{"compound": "intermetallic Fe5Pt", "space_group": "P4/mmm, No. 123", "method": "r2SCAN", "calculated energy gap [eV]": 0.00}
{"compound": "intermetallic ScPd8Bi2", "space_group": "C2/m, No. 12", "method": "r2SCAN", "R at λ = 450 nm [%]": 56, "R at λ = 550 nm [%]": 57, "R at λ = 633 nm [%]": 59, "R at λ = 650 nm [%]": 60}
{"compound": "intermetallic Ca2InGa", "space_group": "Fm-3m, No. 225", "method": "r2SCAN", "R at λ = 450 nm [%]": 55, "R at λ = 550 nm [%]": 62, "R at λ = 633 nm [%]": 72, "R at λ = 650 nm [%]": 72}
{"compound": "Cs2GeO12Te3", "space_group": "R-3m, No. 166", "method": "r2SCAN", "electron mass m* in the basal (ab) plane [mₑ]": 0.29, "m_e* along c [mₑ]": 0.26}
{"compound": "Zr6CrRu5", "space_group": "Immm", "method": "r2SCAN", "occupation n_4d per Zr atom": 2.9, "centroid of the occupied Zr 4d PDOS (E_F = 0) [eV]": -2.79, "occupation n_3d per Cr atom": 5.0, "centroid of the occupied Cr 3d PDOS (E_F = 0) [eV]": -2.26, "occupation n_4d per Ru atom": 7.4, "centroid of the occupied Ru 4d PDOS (E_F = 0) [eV]": -2.79}
{"compound": "potassium silver magnesium chloride KAgMgCl6", "space_group": "C2, No. 5", "method": "r2SCAN+rVV10", "formation energy from the elements [eV/atom]": -1.42}
{"compound": "B2F10HNd", "space_group": "P21/m, No. 11", "method": "r2SCAN", "C44 [GPa]": 30.0, "C55 [GPa]": 35.5, "C66 [GPa]": 19.7, "C15 [GPa]": -2.5, "C25 [GPa]": 6.3, "C35 [GPa]": -2.3}
{"compound": "Ba4Ag4Si2Te9", "space_group": "Pbam", "method": "HSE06", "calculated lowest direct bandgap [eV]": 1.39, "calculated band-gap energy (incl. SOC) [eV]": 0.95, "calculated spin-orbit-corrected direct band-gap energy [eV]": 1.29}
{"compound": "intermetallic In3Ga8Al3", "space_group": "Immm, No. 71", "method": "r2SCAN", "unscreened intraband plasma energy [eV]": 6.95, "lowest of the three principal unscreened plasma energies [eV]": 6.38, "first (lowest) plasmon energy [eV]": 13.24, "plasmonic figure of merit −ε′/ε″ at 633 nm": 1.7, "α_s (opaque sample) [%]": 13, "VLT (10 nm film) [%]": 8}
{"compound": "AgTiO(PO4)", "space_group": "C2/c", "method": "r2SCAN", "C46 [GPa]": 12.0}
{"compound": "hafnium niobium carbide HfNb2C3", "space_group": "P-3m1, No. 164", "method": "r2SCAN", "C11 [GPa]": 559, "C12 [GPa]": 136, "C13 [GPa]": 167, "C33 [GPa]": 543, "C44 [GPa]": 231, "C14 [GPa]": 28.5}
{"compound": "yttrium rhodium selenide Y3RhSe2", "space_group": "Immm, No. 71", "method": "r2SCAN", "zz component of the Rh electric-field-gradient tensor in its principal axis system [×10²¹ V/m²]": -11.9, "η_Q(Rh)": 0.17, "zz component of the Se electric-field-gradient tensor in its principal axis system [×10²¹ V/m²]": 2.62, "η_Q(Se)": 0.06}